cubic perovskite HgCsF3 was studied in DFT (PBE), where its electron effective mass equals 0.34 electron masses.
MgAl2S4 (Fd-3m) was studied in DFT (PBEsol), where its electron effective mass equals 0.39 electron masses.
YInScN3 (P3m1) was studied in PW91, where its electron effective mass equals 0.47 electron masses.
zinc blende SnC (F-43m) was studied in DFT (LDA), where its electron effective mass equals 0.08 electron masses.
Within LDA+SOC, antifluorite Li2Se (+0.5% biaxial strain parallel to (001)) (remark: doubtful) is found to have an electron effective mass of 0.37 electron masses.
MgZnO2 (P4/mmm) was studied in DFT (PBEsol), where its electron effective mass equals 0.24 electron masses.
Within DFT (PBE), rock salt LiF (+1% biaxial strain parallel to (111)) is found to have an electron effective mass of 0.84 electron masses.
Within TPSS, c-BN (uniaxial strain ∥ [110]: -1.2%) is found to have an electron effective mass of 0.37 electron masses.
Within DFT (PBEsol), B1 LiCl (P = 6 GPa) is found to have an electron effective mass of 0.41 electron masses.
CaZn2P2 (P-3m1) was studied in DFT (LDA), where its electron effective mass equals 0.32 electron masses.
CaAlSiH (P3m1) was studied in rev-vdW-DF2, where its electron effective mass equals 0.35 electron masses.
Zn3S2Se (I-4m2) was studied in DFT (PBEsol), where its electron effective mass equals 0.14 electron masses.
Within GLLB-SC, fluorite CdF2 (Fm-3m) is found to have an electron effective mass of 0.47 electron masses. Experiment gives CdF2 (Fm-3m) an electron mass of 0.4 m_e.
Within DFT (PBEsol), ZrSiO4 (I41/amd) (remark: doubtful) is found to have an electron effective mass of 7.58 electron masses.
Within DFT (PBEsol), cubic CdTe is found to have an electron effective mass of 0.05 electron masses. In the lab, CdTe (F-43m) shows an electron mass of 0.1 m_e (298 K).
zinc blende ZnTe (P = 1.5 GPa) was studied in PBE+U, where its electron effective mass equals 0.10 electron masses. Measurements on ZnTe (F-43m) at ambient pressure find an electron mass of 0.12 m_e (average weighted mass).